cubic PtSrSi [P213, cubic] / DFT (r2SCAN) / compression modulus 88 GPa
BeSiN2 [P21/m] / DFT-PBE / volumetric mass density 3.09 g/cc / atomization energy per atom 5.50 eV atom⁻¹; vs lab value: BeSiN2 (wurtzite, P63mc): density 3.24 g/cm³ (calculated from lattice parameters, X-ray)
BeB2 [R3m] / DFT-PBE / net magnetic moment μ 0.00 μ_B/atom
monoclinic CrK3Br5F [Pm, monoclinic] / r2SCAN+U / maximum local magnetic moment 2.54 μB / J_s 0.00 T / energy by which FM order is favored over the best competing order -11 meV per magnetic atom
cubic SnCoRu2 [Fm-3m, cubic] / DFT (r2SCAN) / net magnetic moment μ 0.99 μ_B/atom
monoclinic VOF2·H2O [Cm, monoclinic] / r2SCAN+rVV10 / volumetric mass density 2.70 g/cc / signed distance to the hull of all other phases (positive above) 41 meV per atom / atomization energy per atom 4.60 eV atom⁻¹
trigonal CeLi2Cl6 [P-31m, trigonal] / r2SCAN+rVV10 / net magnetic moment μ 0.00 μ_B/atom
tetragonal ScGd2As2 [P4/mbm, tetragonal] / DFT-PBE / maximum local magnetic moment 7.02 μB / J_s 0.00 T / absolute spin polarisation at the Fermi level 0.0 % / energy by which FM order is favored over the best competing order -17 meV per magnetic atom
rhombohedral Ti2CrMn2N5 [R3m, rhombohedral] / r2SCAN+rVV10 / volumetric mass density 5.32 g/cc / signed distance to the hull of all other phases (positive above) 52 meV per atom / atomization energy per atom 5.66 eV atom⁻¹
GdNiZnGa3 [Pmma] / r2SCAN+rVV10 / mean atomic volume 16.4 Å3/atom
hexagonal Ni3Li5N3 [P-62m, hexagonal] / DFT (r2SCAN) / compression modulus 83 GPa
triclinic CuBiLi3O5 [P-1, triclinic] / DFT (r2SCAN) / net magnetic moment μ 0.00 μ_B/atom
tetragonal HgCuTlSe2 [I-4m2, tetragonal] / r2SCAN+rVV10 / volumetric mass density 8.78 g/cc / atomization energy per atom 2.72 eV atom⁻¹
LaAuBi [P63/mmc], no spin / DFT-PBE / heat of formation -0.84 eV atom⁻¹
monoclinic BiO2 [C2/c, monoclinic] / DFT (r2SCAN) / heat of formation -1.07 eV atom⁻¹
PtBr2 [C2/c] / r2SCAN+rVV10 / net magnetic moment μ 0.00 μ_B/atom
monoclinic Lu2NbO6H [P21, monoclinic] / DFT (r2SCAN) / mean atomic volume 11.8 Å3/atom
EuMgAlO4 [R3m] / DFT (r2SCAN) / heat of formation -3.07 eV atom⁻¹
rhombohedral PdCuNaBr6 [R3, rhombohedral] / DFT (r2SCAN) / heat of formation -0.66 eV atom⁻¹
FeNiAs [P4/nmm] / DFT (r2SCAN) / heat of formation -0.13 eV atom⁻¹
tetragonal NiZnMg2O4 [P4/mmm, tetragonal] / DFT-PBE / volumetric mass density 5.10 g/cc / signed distance to the hull of all other phases (positive above) 75 meV per atom / atomization energy per atom 4.50 eV atom⁻¹
tetragonal FeCsF4 [P4/mbm, tetragonal] / r2SCAN+U / maximum local magnetic moment 4.03 μB / J_s 0.00 T / energy by which FM order is favored over the best competing order -95 meV per magnetic atom
tetragonal CdTl2Se4 [I-4, tetragonal] / G0W0 with spin-orbit coupling / calculated E_g 0.84 eV; vs lab value: band gap 0.84 eV (thiogallate type)
Mn3GeN [Pm-3m] / DFT (r2SCAN) / mean atomic volume 12.8 Å3/atom